Computed values

* MgOs2O6 in P42/mnm: r2SCAN field gradient Vzz (Os) 7.67 ×10²¹ V/m², field gradient's asymmetry (Os) 0.83
* Gd3Mg3PtGe2 in P-62m: r2SCAN field gradient Vzz (Pt) 10.6 ×10²¹ V/m², field gradient's asymmetry (Pt) 0.17
* thallium mercury gold telluride (TlHgAuTe₂) in P2/c: r²SCAN+rVV10 field gradient Vzz (Au) -45.3 ×10²¹ V/m², field gradient's asymmetry (Au) 0.15, quadrupole coupling size (Au) 599 MHz, highest NQR line (Au) 301 MHz
* Ta-Rh-Au-Zn compound TaRhAuZn in P4mm: r2SCAN field gradient Vzz (Ta) 7.28 ×10²¹ V/m², quadrupole coupling size (Ta) 558 MHz, highest NQR line (Ta) 120 MHz
* Ce2Pt2In in P4/mbm: r2SCAN field gradient Vzz (Pt) 31.6 ×10²¹ V/m², field gradient's asymmetry (Pt) 0.47
* mercury osmium fluoride (HgOs₂F₁₁) in C2/m: r2SCAN field gradient Vzz (Hg) -4.95 ×10²¹ V/m², field gradient's asymmetry (Hg) 0.40, quadrupole coupling size (Hg) 46.4 MHz, highest NQR line (Hg) 23.8 MHz
* La4SnGe in P21/m: r2SCAN field gradient Vzz (Sn) 6.58 ×10²¹ V/m², field gradient's asymmetry (Sn) 0.41, field gradient Vzz (Ge) 5.43 ×10²¹ V/m², field gradient's asymmetry (Ge) 0.48, quadrupole coupling size (Ge) 25.7 MHz, highest NQR line (Ge) 4.21 MHz
* Sc-Hf-Cu compound Sc₃HfCu₂ in P4/mmm: r2SCAN field gradient Vzz (Hf) 5.62 ×10²¹ V/m², field gradient's asymmetry (Hf) 0.00, quadrupole coupling size (Hf) 458 MHz, highest NQR line (Hf) 98.1 MHz
* Au-Al-Sn compound Au₂Al₂Sn in P6₃/mmc: r2SCAN field gradient Vzz (Au) -1.30 ×10²¹ V/m², field gradient's asymmetry (Au) 0.00, quadrupole coupling size (Au) 17.2 MHz, highest NQR line (Au) 8.59 MHz
* Sc-Cu-Au compound ScCu₂Au in Pmmn: r2SCAN field gradient Vzz (Au) -12.0 ×10²¹ V/m², field gradient's asymmetry (Au) 0.90, quadrupole coupling size (Au) 159 MHz, highest NQR line (Au) 89.5 MHz
* Hf-Ru-Ir compound HfRuIr₂ in P4/mmm: r2SCAN field gradient Vzz (Hf) -2.40 ×10²¹ V/m², quadrupole coupling size (Hf) 195 MHz, highest NQR line (Hf) 41.8 MHz, field gradient Vzz (Ru) 1.58 ×10²¹ V/m²
* lanthanum palladium gold germanide (La₂Pd₃AuGe₄) in P4̄m2: r2SCAN field gradient Vzz (Au) -4.82 ×10²¹ V/m², field gradient's asymmetry (Au) 0.00